{"formula": "SnCuAg2", "sg": "No. 11", "case": "+4.5% biaxial strain in (100), no Poisson relaxation", "xc": "LDA", "total density of states (TDOS) at E_F [states/eV per atom]": 0.276, "energy difference ΔE with respect to the unstrained lattice [meV per atom]": 45.34, "average in-plane stress (σ_xx + σ_yy)/2 (tensile > 0) [GPa]": 8.871}
{"formula": "VNbTaZrC4", "sg": "No. 160", "case": "biaxially strained by +1% in the (0001) plane", "xc": "PBEsol", "total density of states (TDOS) at E_F [states/eV per atom]": 0.447, "energy difference ΔE with respect to the unstrained lattice [meV per atom]": 3.973, "average in-plane stress (σ_xx + σ_yy)/2 (tensile > 0) [GPa]": 5.658}
{"formula": "TaNb", "sg": "Cmmm", "xc": "r2SCAN", "total density of states (TDOS) at E_F [states/eV per atom]": 1.336, "mean carrier speed at the Fermi energy [10⁵ m/s]": 5.654, "Hill-averaged shear modulus G_H [GPa]": 50.69, "VRH Young's modulus [GPa]": 139.6, "Poisson's ratio from the Hill-averaged bulk and shear moduli": 0.377, "longitudinal wave speed c_L in a polycrystal [km/s]": 4.508}
{"formula": "Ta2GeC", "sg": "P3m1", "xc": "LDA", "total density of states (TDOS) at E_F [states/eV per atom]": 0.587, "mean carrier speed at the Fermi energy [10⁵ m/s]": 3.402}